We ran DD-RSH-CAM on ordered AlP0.5Sb0.5 [#26] and found that its calculated smallest direct gap is 1.387 eV.
We ran BEEF-vdW on ZnAl2SnN4 [#121] and found that its calculated smallest direct gap is 1.576 eV.
We ran HSE06+D3 on Ga4Te2SeS [#160] and found that its calculated smallest direct gap is 1.387 eV.
When ordered In0.4Al0.6Sb [#160] is calculated with r²SCANh+SOC, the calculated smallest direct gap is 1.205 eV.
We ran DD-r²SCANH on ScPbO2Cl [#107] and found that its calculated smallest direct gap is 5.117 eV.
We ran GGA-PBEsol on RbInO2 [#166] (+3% uniaxial strain along [0001], other dimensions held) and found that its calculated smallest direct gap is 2.171 eV.
When Cu2SnBr6 [#148] (at 4 GPa) is calculated with HSE06+D3, the calculated smallest direct gap is 1.832 eV.
We ran HSE on ZnHfN2 [#122] (+2.4% biaxial strain in the (001) plane) and found that its calculated smallest direct gap is 3.912 eV.